| formula | space group | case | functional | calculated band gap E_g [eV] |
|---|---|---|---|---|
| ScGa2AlO6 | R3 | - | HSE06 | 5.16 |
| AlGa2InSb4 | Pm | -1.6% biaxial strain in the (001) plane | PBEsol | 0.00 |
| VWO5 | I4mm | at 20 GPa | r2SCAN+rVV10 | 0.00 |
| PbSSe4 | Pmn21 | - | PBE0 | 0.00 |